Simulation summary

With r2SCAN molecular dynamics, we obtain for the recoil ejection of Br from the surface of Si(100)-(2×1), with one Br on each dimer atom (kick along the outward normal to the Br atom, which has 1 Br-Si bond to the surface and is outermost, 1.18 nm² cell at 0 K, one trajectory after a recoil of 4.879 eV) a normal translational energy E_n of Br at time 16.14 fs of 4.00 eV, a normal translational energy E_n of Br at time 34.81 fs of 2.77 eV, a normal translational energy E_n of Br at time 53.45 fs of 1.85 eV, a normal translational energy E_n of Br at time 81.28 fs of 0.97 eV and a normal translational energy E_n of Br at time 121.02 fs of 0.59 eV.